Simulation summary

- Ti6Co7 (space group R-3m): r²SCAN (remark: doubtful) lattice constant a 4.756 Å, lattice constant c 26.06 Å, calculated density 6.827 g/cm³, nearest-neighbor distance averaged over all atoms 2.506 Å, shortest interatomic contact 2.361 Å
- La₄N₄PdPt (space group Cmmm): SevenNet-l3i5 (machine-learned potential) aggregate shear-wave velocity V_S 2.239 km s⁻¹, Debye temperature from elastic wave velocities 283.8 K